{"compound": "SnSrRb₂Te₄", "space_group": "I4̄2m, tetragonal", "system": "(001) surface plane, 11.9 Å film", "method": "HSE", "IP [eV]": 5.50}
{"compound": "KAgC2", "space_group": "P4/mmm", "system": "(110) surface, 12.0 Å film", "method": "GGA-PBEsol", "IP [eV]": 5.23}
{"compound": "Bi₂ZnO₄", "space_group": "C2/m, monoclinic", "system": "(010) surface plane, 8.5 Å film", "method": "BEEF-vdW", "IP [eV]": 5.43}
{"compound": "foordite (tin niobate)", "system": "(001) surface plane, 11.1 Å film", "method": "r²SCAN+D3(BJ)", "IP [eV]": 6.88}
{"compound": "ordered Sb₂Se₁.₅Te₁.₅", "space_group": "Cm, monoclinic", "system": "freestanding sheet, 2 layers", "method": "r²SCAN+D3(BJ)", "remark": "doubtful", "IP [eV]": 5.15}
{"compound": "Zn₂BeSTe₂", "space_group": "P6₃mc, hexagonal", "system": "(101̄0) surface plane, 3.5 Å film", "method": "GGA-PBEsol", "IP [eV]": 5.21}
{"compound": "Ru₃Sr₂O₈", "space_group": "C2/m, monoclinic", "system": "(110) surface plane, 16.2 Å film", "method": "HISS", "remark": "doubtful: this k-mesh is coarse for a metal", "IP [eV]": 5.41}
{"compound": "SnPb₃Se₃Te", "space_group": "P4mm, tetragonal", "system": "(110) surface plane, 9.4 Å film", "method": "HSE", "IP [eV]": 4.25}
{"compound": "SnGeBi4Te8", "system": "Sb substituting for Bi (site 1 of 2) in a sheet, 12.5% Sb", "method": "N12-SX", "IP [eV]": 4.98}
{"compound": "tin sesquisulfide", "system": "neutral Sn_S (3-fold site) in a sheet, 30-atom cell", "method": "TASK", "remark": "doubtful", "IP [eV]": 5.32}
{"compound": "SrH4N2", "space_group": "I41/amd", "system": "(001) surface, 13.6 Å film", "method": "r²SCAN", "IP [eV]": 4.03}
{"compound": "In₅P₂AsSb₂", "space_group": "Imm2, orthorhombic", "system": "(100) surface plane, 4.4 Å film", "method": "DFT-LDA", "IP [eV]": 5.26}
{"compound": "MnGe₄Se₅", "system": "(100) thin film, about 9 Å thick, with Pb for the outermost Ge", "method": "r²SCAN", "IP [eV]": 3.41}
{"compound": "ThNAt", "space_group": "P4/nmm, tetragonal", "system": "freestanding sheet, 2 layers", "method": "r²SCAN+rVV10", "IP [eV]": 5.83}
{"compound": "ordered Hg₀.₂Zn₀.₈Te", "space_group": "I4̄m2, tetragonal", "system": "(100) surface plane, 8.7 Å film", "method": "HSE", "IP [eV]": 5.55}
{"compound": "AuMnO₃", "space_group": "P2₁/m, monoclinic", "system": "(100) surface plane, 4.4 Å film", "method": "HISS", "remark": "not the ground state", "IP [eV]": 8.72}
{"compound": "In2Ga3P4As", "space_group": "Cm", "system": "(010) surface, 6.0 Å film", "method": "HSE", "IP [eV]": 5.64}
{"compound": "RbAuC2", "space_group": "P4/mmm", "system": "(110) surface, 12.6 Å film", "method": "GGA-PBEsol", "IP [eV]": 4.75}
{"compound": "12H polytype of cadmium iodide", "space_group": "P3̄m1, trigonal", "system": "freestanding sheet, 2 layers", "method": "rev-vdW-DF2", "IP [eV]": 6.44}
{"compound": "ScLuS₂Br₂", "system": "freestanding sheet", "method": "N12-SX", "remark": "doubtful", "IP [eV]": 7.30}
{"compound": "NaCd2InS4", "space_group": "I-42m", "system": "(100) surface, 6.0 Å film", "method": "HSE", "IP [eV]": 6.28}
{"compound": "ZrHf₂S₄Se₂", "system": "neutral V_S (site 3 of 4) in a sheet, 27-atom cell", "method": "HSE", "remark": "doubtful", "IP [eV]": 4.99}
{"compound": "AlBiTe₃", "space_group": "P2₁/m, monoclinic", "system": "(110) surface plane, 11.1 Å film", "method": "HISS+SOC", "IP [eV]": 5.85}
{"compound": "ordered Zr₀.₇₅Ti₀.₂₅S₂", "system": "neutral V_S (next to 3 Zr) in a sheet, 36-atom cell", "method": "HISS", "remark": "doubtful", "IP [eV]": 6.76}
{"compound": "cadmium metastannate", "space_group": "R3c, rhombohedral", "system": "(112̄0) surface plane, 5.5 Å film", "method": "HISS+SOC", "IP [eV]": 7.64}
{"compound": "Co₂Ge₃O₈", "space_group": "C2/m, monoclinic", "system": "(110) surface plane, 14.7 Å film", "method": "HSE", "IP [eV]": 7.57}
{"compound": "Hf₃BSe₃", "space_group": "P2₁/m, monoclinic", "system": "(010) surface plane, 3.6 Å film", "method": "r²SCAN", "IP [eV]": 4.18}
{"compound": "MnPtF6", "space_group": "R-3", "system": "(10-10) surface, 4.5 Å film", "method": "GGA-PBEsol", "remark": "not the ground state", "IP [eV]": 7.08}
{"compound": "corundum-type gallium oxide", "system": "(0001) surface plane, 6.7 Å film", "method": "DFT-LDA", "IP [eV]": 7.52}
{"compound": "Al₂B₄N₅P", "space_group": "R3, rhombohedral", "system": "freestanding sheet, 2 layers", "method": "r²SCAN", "remark": "doubtful", "IP [eV]": 5.53}
{"compound": "VLiRb₂S₄", "space_group": "Fddd, orthorhombic", "system": "(010) surface plane, 9.8 Å film", "method": "HSE", "IP [eV]": 5.62}
{"compound": "germanium ditelluride", "space_group": "I4̄2d, tetragonal", "system": "(110) surface plane, 8.2 Å film", "method": "DFT-LDA", "IP [eV]": 4.44}